compound & space group & case & functional & remark & integrated spin magnetization in the atom's Voronoi volume [electrons] & site-projected net spin of p character (PAW sphere) [electrons] & d-projected spin magnetization within the atom's PAW sphere [electrons] \\
\hline
hafnium dioxide & Pca2$_{1}$, No. 29 & H interstitial complexed with Hf-site La, charge -1, spin 1/2, about C1 symmetry, nucleus: Hf with 7 O at 2.02 to 2.26 Å, 4.28 Å from the atom with the most spin & HSE & this charge is never the stable one; the electron may be partly the host's own & 0.006 & 0.001 & 0.006 \\